Simulation summary

r²SCAN gives Al1 Pt3 Sc1 [Cmmm] a density of 14.06 g/cm³, an energy above competing phases of 65 meV/atom, a cohesive energy of 6.06 eV/atom and a states at Fermi level of 0.24 per eV per atom. r²SCAN predicts that α-B2O3 [P3121] has an electronic permittivity of 2.74. r²SCAN predicts that the (011) surface of Ca2Al2O5 [Ima2] (remark: may be polar) has a surface energy of 1.70 J/m2. r2SCAN+rVV10 gives Bi1 O1 S1 [Cmce] a volume of 18.4 Å³/atom. PBEsol+DMFT at 600 K with a fixed double counting, paramagnetic predicts that Fe3 N3 Ti2 [I4/mmm] (double counting: fixed, bands: pbesol, kelvin: 600) has a paramagnet's gap by DMFT of 0.0 eV, a mass enhancement by DMFT of 3.61, an electronic heat capacity coefficient γ by DMFT, per formula unit of 92.6 mJ/(mol K²), a paramagnet's largest lasting local moment along one axis by DMFT of 1.86 μB and a largest instantaneous local moment along one axis by DMFT of 2.43 μB. r2SCAN+U predicts that Bi1 Fe2 O5 [Pbam] has a bulk modulus of 111 GPa. r2SCAN+rVV10 predicts that Pd1 Te4 [C2] has a calculated band gap of 0.00 eV. r2SCAN+rVV10 predicts that Nd1 Te3 Ti1 [Cmcm] has a volume of 28.7 Å³/atom. r2SCAN+rVV10 gives Ta3SiBi2 [C2/m] an energy of formation of -0.10 eV/atom. GW (G₀W₀@r2SCAN) gives Cs3 Pb2 Rb1 Si1 Sn1 [Cc] (start: r²SCAN) a calculated band gap of 1.62 eV. r2SCAN+U+rVV10 predicts that Cl6 Co1 Th1 [P2<sub>1</sub>/c] has a density of 4.05 g/cm³ and an energy above competing phases of 21 meV/atom. HSE06 gives Ba1 O5 Ru1 Sn1 [Pbam] a net moment of 0.00 μB/atom. r2SCAN+U gives Ag4Fe2Mo3O14 [R3m] an energy of formation of -1.41 eV/atom. HSE06 gives bismuth sesquioxide (Bi<sub>2</sub>O<sub>3</sub>) [Pnma] a calculated band gap of 2.91 eV. Experiment gives Bi2O3 (P21/c) a band gap of 2.8 eV (approximate). r²SCAN predicts that Ba1 F6 Li1 Ru1 [P2<sub>1</sub>/c] has an energy of formation of -2.96 eV/atom. PBE0 gives Cl2 Li1 Rb1 [Cmcm] a net moment of 0.00 μB/atom. r²SCAN gives Mg3 Mo4 N8 Ni1 [P6<sub>3</sub>/mmc] a shear modulus of 191 GPa and a Young's modulus of 463 GPa. r²SCAN gives Nb3 Ni1 Si2 [Pmm2] a net moment of 0.00 μB/atom. r2SCAN+U predicts that Fe9 Mn3 O16 [Pm] has an energy of formation of -1.78 eV/atom. r²SCAN predicts that the Be8 C3 Mg1 N2(01-12) surface [P-3m1] has an ionization energy of 3.34 eV. PBEsol predicts that Ti2CoPd5 [Cmcm] has a volume of 14.0 Å³/atom. r²SCAN predicts that L10 platinum manganese has a largest atomic moment of 4.04 μB, a magnetisation of 0.00 T, a size of the spin polarisation at Fermi level of 0.00 % and a lead of parallel spins over the best other order of -185 meV per magnetic atom. Measurements on MnPt (P4/mmm) find an ordered moment of 4.3 μB (tetragonal, for Mn, 290 K). r²SCAN gives Cu3 O5 Sb1 Sr1 [Pmmm] a net moment of 0.00 μB/atom. r²SCAN gives the In1 Pt1 Tb1(20-21) surface [P-62m] a surface energy of 1.22 J/m2.